DFT results

M11-L run on TiCo2NiSi5 (P3m1), +1.6% uniaxial deformation along [11-20] finished: reflectivity at 589 nm = 47.01 %, refractive index at 589 nm = 4.128, 589 nm extinction coefficient = 2.205, refractive index at 193 nm = 1.775, 193 nm extinction coefficient = 2.668
PBEsol run on La2PdAs2 (P63/mmc), at 1 GPa finished: reflectivity at 589 nm = 38.40 %, refractive index at 589 nm = 3.466, 589 nm extinction coefficient = 1.601, refractive index at 193 nm = 1.727, 193 nm extinction coefficient = 2.302
PBEsol run on Ba2ZnSeO6 (Fm-3m) finished: reflectivity at 589 nm = 15.31 %, refractive index at 589 nm = 2.220, 589 nm extinction coefficient = 0.341, refractive index at 193 nm = 2.774, 193 nm extinction coefficient = 0.700
BEEF-vdW run on NbPt (P2/m), on the lattice of NbRh finished: reflectivity at 589 nm = 60.57 %, refractive index at 589 nm = 3.380, 589 nm extinction coefficient = 3.887, refractive index at 193 nm = 1.581, 193 nm extinction coefficient = 2.555
r²SCAN run on CrB-type NbB (Cmcm), biaxial ε∥ = +3%, (010) plane finished: reflectivity at 589 nm = 52.46 %, refractive index at 589 nm = 3.164, 589 nm extinction coefficient = 3.047, refractive index at 193 nm = 2.015, 193 nm extinction coefficient = 2.214
BEEF-vdW run on RhCo3Ag3Pt (P-4m2) finished: reflectivity at 589 nm = 69.44 %, refractive index at 589 nm = 2.047, 589 nm extinction coefficient = 4.185, refractive index at 193 nm = 1.079, 193 nm extinction coefficient = 1.529
PBEsol+D3 run on TlAlPAs (I4_1md) finished: reflectivity at 589 nm = 57.56 %, refractive index at 589 nm = 3.673, 589 nm extinction coefficient = 3.575, refractive index at 193 nm = 1.043, 193 nm extinction coefficient = 2.548
SCAN run on Pd4Au5 (C2/m) finished: reflectivity at 589 nm = 62.91 %, refractive index at 193 nm = 1.494, 193 nm extinction coefficient = 1.514
r2SCAN-L run on YPd2Ge2 (I4/mmm) finished: reflectivity at 589 nm = 42.87 %, refractive index at 589 nm = 2.037, 589 nm extinction coefficient = 2.245, refractive index at 193 nm = 1.719, 193 nm extinction coefficient = 1.945
LAK run on Ga3AlNSb3 (R3m) finished: reflectivity at 589 nm = 32.44 %, refractive index at 589 nm = 3.486, 589 nm extinction coefficient = 0.718, refractive index at 193 nm = 1.093, 193 nm extinction coefficient = 2.274
MS2 run on Ta2NbWCo8 (P-4m2) finished: reflectivity at 589 nm = 62.80 %, refractive index at 589 nm = 2.820, 589 nm extinction coefficient = 3.966, refractive index at 193 nm = 1.220, 193 nm extinction coefficient = 2.503
HSE06 run on ZnO (P3m1) finished: reflectivity at 589 nm = 11.62 %, refractive index at 589 nm = 2.034, 589 nm extinction coefficient = 0.000, refractive index at 193 nm = 1.892, 193 nm extinction coefficient = 0.339; vs observed: ZnO (wurtzite, P63mc): refractive index = 2 (300 K)
MS0 run on Au3PO4 (P-43m) finished: reflectivity at 589 nm = 12.70 %, refractive index at 589 nm = 1.820, 589 nm extinction coefficient = 0.622, refractive index at 193 nm = 2.229, 193 nm extinction coefficient = 0.988
r²SCAN run on B19 TiPt (Pmma), +3% uniaxial deformation along [010] finished: reflectivity at 589 nm = 48.31 %, refractive index at 589 nm = 3.230, 589 nm extinction coefficient = 2.665, refractive index at 193 nm = 1.572, 193 nm extinction coefficient = 2.487
PBEsol run on ordered Mg0.5Cd0.5B2 (Pmma) finished: reflectivity at 589 nm = 65.34 %, refractive index at 589 nm = 1.180, 589 nm extinction coefficient = 2.978, refractive index at 193 nm = 3.298, 193 nm extinction coefficient = 1.596
PBEsol run on Hf2ZrN2 (R3m) finished: reflectivity at 589 nm = 55.12 %, refractive index at 589 nm = 2.665, 589 nm extinction coefficient = 3.213, refractive index at 193 nm = 2.258, 193 nm extinction coefficient = 1.887
PBEsol run on Cr4FeAl5 (P4/mmm), lattice fixed to that of Ti4FeAl5 finished: reflectivity at 589 nm = 54.04 %, refractive index at 589 nm = 2.468, 589 nm extinction coefficient = 3.075, refractive index at 193 nm = 1.380, 193 nm extinction coefficient = 2.713
mBJ run on CsAgCdSe2 (I-4m2) finished: reflectivity at 589 nm = 18.14 %, refractive index at 589 nm = 2.474, 589 nm extinction coefficient = 0.139, refractive index at 193 nm = 2.288, 193 nm extinction coefficient = 1.977
PBEsol run on Cd4ZnO5 (R3m), at 2 GPa finished: reflectivity at 589 nm = 15.24 %, refractive index at 589 nm = 2.050, 589 nm extinction coefficient = 0.610, refractive index at 193 nm = 1.896, 193 nm extinction coefficient = 0.677
LDA run on simple cubic As (remark: doubtful: the k-mesh, or the interpolation on it, may be too coarse) finished: reflectivity at 589 nm = 93.29 %, refractive index at 589 nm = 0.898, 589 nm extinction coefficient = 7.069, refractive index at 193 nm = 2.196, 193 nm extinction coefficient = 1.319; vs observed: As (grey amorphous): refractive index = 3.35 (at 800 nm)
r²SCAN run on TiRuAl3 (P3m1) finished: reflectivity at 589 nm = 46.93 %, refractive index at 589 nm = 3.240, 589 nm extinction coefficient = 2.538, refractive index at 193 nm = 1.660, 193 nm extinction coefficient = 2.447
PBEsol run on Al2B6N5P3 (P3m1), -1% uniaxial deformation along [1-100] finished: reflectivity at 589 nm = 23.23 %, refractive index at 589 nm = 2.860, 589 nm extinction coefficient = 0.047, refractive index at 193 nm = 3.009, 193 nm extinction coefficient = 1.527
LDA run on Ru7Pt (P4/mmm) finished: reflectivity at 589 nm = 72.12 %, 589 nm extinction coefficient = 5.383, refractive index at 193 nm = 0.782, 193 nm extinction coefficient = 2.144
r2SCAN+D3(BJ) run on Ga3B3N4As2 (Amm2) finished: reflectivity at 589 nm = 21.55 %, refractive index at 589 nm = 2.714, 589 nm extinction coefficient = 0.209, refractive index at 193 nm = 1.954, 193 nm extinction coefficient = 1.868